compound & space group & system & method & remark & result \\
\hline
gas-phase dissociative ionization e⁻ + HfCp(NMe2)3 → Hf(NMe2)3 + Cp⁺ + 2 e⁻ & - & - & B2GP-PLYP-D3(BJ)//ωB97X-D3(BJ) & not checked against measurements & thermodynamic threshold energy at 0 K 12.70 eV \\
asymmetric 52.2° grain boundary (5 -11 3)/(-5 -9 7) (Σ31) in fluorite NiSi2 & - & - & r²SCAN & not checked against measurements & GBE 0.95 J m-2 \\
gas-phase dissociative electron attachment e⁻ + SiF3(OEt) → SiF3⁻ + OEt & - & - & PBE0-D3(BJ)//ωB97X-D3(BJ) & not checked against measurements; a structure keeps a stray imaginary mode & thermodynamic threshold energy at 0 K 2.79 eV \\
Si$_{3}$N$_{4}$ (amorphous, 4.3 NH$_{2}$/nm² and 4.3 NH/nm²) with the adsorbate from Mo(cht)(CO)$_{3}$ → Mo(cht)(CO)$_{2}$* + CO & - & reaction Mo(cht)(CO)2* + H2 → Mo(cht)(CO)(H2)* + CO, in-plane cell area 1.16 nm² & r2SCAN+rVV10 & one patch of a glass that a learned potential made; the slab has a lower form & Bader charge on the reacting Mo atom in the transition state 1.36 e; Bader charge on the reacting C atom in the transition state 1.00 e \\
GaN (wurtzite), Sc content 16.7% of cation sites & - & (0001) epitaxial film, biaxial strain of 0%, alloy modelled by one Ga$_{40}$Sc$_{8}$N$_{48}$ SQS, spatially uniform P reversal passing through hexagonal BN-like layers & HSE06 on r2SCAN+rVV10 geometries & - & calculated bandgap (at the transition state) 3.23 eV \\
bare TiN(100) surface & - & N atom (in C6H18HfN3; bonded to 2 C and Hf) of the adsorbed product of the step Hf(NMe2)4 → Hf(NMe2)3* + NMe2*, surface concentration Γ = 0.86 nm⁻² & RPBE ΔSCF on r2SCAN+rVV10 geometries & not checked against measurements; the program warned about the relaxation's electronic state; the product may have lower forms; the hole is probably overscreened in this small cell & N 1s core-level shift relative to N bonded to 2 C and Hf in gas-phase Hf(NMe2)4 (adsorbate-free surface's work function added) -1.15 eV \\
Ge-doped polar orthorhombic Hf$_{0.5}$Zr$_{0.5}$O$_{2}$ (Pca2₁) with Ge on 6.25% of cation sites & - & (111) thin film, in-plane biaxial strain -2%, one Hf$_{15}$Zr$_{15}$Ge$_{2}$O$_{64}$ quasirandom supercell, homogeneous ferroelectric switching along the Pbcm path in which O²⁻ penetrates the cation planes & r²SCAN & not checked against measurements & ferroelectric switching barrier 149.9 meV per formula unit; energy of the switched state referenced to the as-built state, dopants staying on the same sites -7.4 meV per formula unit; c-axis spontaneous polarization, half the polarization change on switching 76.9 μC/cm² \\
t-ZrO$_{2}$ (100) slab in vacuum (P42/nmc, 4 cation layers) & - & bare slab, Miller indices for a 3.6 × 3.6 × 5.2 Å cell & one-shot HSE06 on r2SCAN+rVV10 orbitals and geometries & not checked against measurements; the film left that phase as it relaxed, and what it became depends on the search; the k-mesh can miss a band edge & average ionization potential of the two surfaces 6.89 eV; χ (mean of both faces) 1.72 eV; calculated bandgap (counting any surface states) 5.17 eV \\
GaP & - & gallium–phosphorus divacancy (VGa–VP), charge -3, spin 1/2, about Cs symmetry, nucleus: Ga with 4 P at 2.35 to 2.37 Å, 3.95 Å from the atom with the most spin, mean of 2 alike & PBEsol on HSE06 geometries & - & ∫(ρ↑ − ρ↓) dV over the atom's Voronoi cell 0.026 electrons \\
180° (10-10) domain wall in the R3c phase of LiNbO$_{3}$ & - & X DW, -3% biaxial strain ⊥ P$_{s}$ & r²SCAN & not checked against measurements & domain wall energy density 216 mJ/m²; barrier to domain-wall propagation by one step, whole wall moving together 36.7 mJ/m²; polarisation difference between the two domains separated by the wall 179.9 μC/cm² \\
LuCoC2 & Amm2 & r2SCAN structure, axes a < b < c & LAK & - & Fermi velocity averaged over the Fermi surface 3.06 ×10⁵ m/s \\
the reaction SiH3OH* → SiH3* + OH* on Ru/Si-terminated CsCl-type RuSi(110) & - & - & harmonic transition-state theory on r2SCAN+rVV10//rev-vdW-DF2 & the same calculation in rev-vdW-DF2 missed its lab check on barriers; it probably has a faster way to split & base-10 logarithm of the forward reaction rate constant in s⁻¹ at 200 °C 1.9; base-10 logarithm of the forward reaction rate constant in s⁻¹ at 300 °C 3.7; base-10 logarithm of the forward reaction rate constant in s⁻¹ at 400 °C 5.0; log10 of the reverse rate constant in s⁻¹ at 300 °C, per site at unit coverages 10.5; log10 of the reaction probability per gas-surface collision at 300 °C 0.0 \\
thermal ALD of molybdenum on Mo(110) with MoOF$_{4}$ as the precursor and 1,3-cyclohexadiene as the co-reactant & - & doses: 10 Pa for 2 s then 100 Pa for 10 s, with 5 s purges, chd: 1,3-cyclohexadiene & a mean-field microkinetic model on rev-vdW-DF2 (worse than guessing on published processes) & this model missed its lab check; saturation is unsure, as dense layers rebuild the surface; no growth of Mo, with solid MoO2 favoured; that may be false, as this functional puts deposition too far uphill & net growth per cycle of molybdenum at a deposition temperature of 100 °C 0.00 atoms/nm²; net growth per cycle of molybdenum at a deposition temperature of 200 °C 0.00 atoms/nm²; net growth per cycle of molybdenum at a deposition temperature of 300 °C 0.00 atoms/nm²; net growth per cycle of molybdenum at a deposition temperature of 400 °C 0.00 atoms/nm² \\
gas-phase dissociation n-C3F7⁻ → C2F4 + CF3⁻ & - & parent molecule: heptafluoropropyl radical & ωB97M-V//ωB97X-D3(BJ) & not checked against measurements & 0 K dissociation energy 2.00 eV \\
Ge dangling bond with two Ge and one Si back-bond near the SiO$_{2}$/Si$_{0.25}$Ge$_{0.75}$(001) interface, the Si$_{0.25}$Ge$_{0.75}$ relaxed & - & 0.5 Å into the Si0.25Ge0.75 from interface 2, total charge 0, reaction: Ge• + H2 → Ge-H + H & r2SCAN+rVV10 & one path at one site in one model; the released atom ends up bonded, not free; the reactants have a lower arrangement; the same calculation in HSE06 missed its lab check & initial-state energy on the reaction path, measured from the bare neutral dangling bond and isolated H$_{2}$ 0.58 eV \\
amorphous multicomponent oxide with In, Ga and Zn cations in a mole ratio of 2:2:1 & - & In atom (bonded to 5 O and 1 H; to 6 O without the defect; 2.06 Å from the defect) at interstitial H (charge -1; as H on metal; nearest metals In at 1.8 Å, In at 2.1 Å, Ga at 3.3 Å, Zn at 3.4 Å and In at 3.6 Å) & LAK on r2SCAN geometries & such values missed their lab check, which had only other elements; a learned potential made the glass; usually not the lowest form at this charge & indium-115 quadrupolar coupling C_Q -134 MHz \\
dissociative ionization of gas-phase TiCl$_{3}$I by electron impact to give TiCl$_{3}$⁺ + I + 2e⁻ & - & - & B2GP-PLYP-D3(BJ)//ωB97X-D3(BJ) & not checked against measurements & thermodynamic threshold energy at 0 K 11.47 eV \\
gas-phase dissociative electron attachment e⁻ + IrCp(CO)(PF3) → Ir(CO)(PF3)⁻ + Cp & - & - & PBE0-D3(BJ)//ωB97X-D3(BJ) & not checked against measurements & thermodynamic threshold energy at 0 K 2.11 eV \\
InGaZnO$_{4}$ (amorphous) & - & In atom (bonded to 5 O at 2.07 to 2.27 Å), pristine, quenched model 6 & r²SCAN & such values missed their lab check, which had only other elements; a learned potential made the glass & indium-115 quadrupolar coupling C_Q -222 MHz; asymmetry parameter of the nuclear quadrupole interaction 0.85 \\
gaseous Ru(CO)3(thf) & - & name: tricarbonyl(tetrahydrofuran)ruthenium & r2SCAN-D4//ωB97X-D3(BJ) & not checked against measurements & ionisation energy (vertical) 7.56 eV; IE_ad 6.81 eV; EA_vert 0.45 eV; adiabatic electron affinity (AEA) 0.96 eV; vertical detachment energy (VDE) of the anion 1.99 eV \\
Si & - & substitutional Mn impurity (MnSi), charge 0, spin 3/2, about C3v symmetry, nucleus: Si with 4 Si at 2.33 to 2.36 Å, 3.85 Å from the atom with the most spin, mean of 3 alike & HSE06 & may be spin-contaminated; the isotropic part lacks core polarization & Si-29 contact hyperfine constant -2.95 MHz; axial component b of the ²⁹Si hyperfine tensor (A∥ = a + 2b) -0.29 MHz \\
amorphous TeO2 & - & - & r2SCAN on r2SCAN+rVV10 cells & a learned potential made the glass & static dielectric constant 24.56; electronic dielectric constant 4.49 \\
orthorhombic V$_{3}$B$_{4}$ & Immm, no. 71 & monocrystalline, zero surface specularity, mean over crystallographic orientations & PBEsol + a Boltzmann size-effect model & not checked against measurements; its bulk resistivity comes from a calculation that missed its lab check & resistivity of a 5 nm wide square wire at 295 K 26.7 uOhm cm; resistivity of a 10 nm wide square wire at 295 K 17.8 uOhm cm; resistivity of a 20 nm wide square wire at 295 K 13.2 uOhm cm; resistivity of a 50 nm wide square wire at 295 K 10.6 uOhm cm \\
gas-phase ion-pair formation e⁻ + Zr(tBu)Cl3 → Zr(tBu)Cl2⁺ + Cl⁻ + e⁻ & - & - & B2GP-PLYP-D3(BJ)//ωB97X-D3(BJ) & not checked against measurements & thermodynamic threshold energy at 0 K 8.12 eV \\